Sc$_{4}$Zr$_{2}$ZnGaC$_{2}$ (I4/mmm) | HSE03 (remark: doubtful: the cell and its end members may not have kept one structure) | energy of mixing from Sc2ZrGaC and Sc2ZrZnC in the P4/mmm structure: -14.06 meV/atom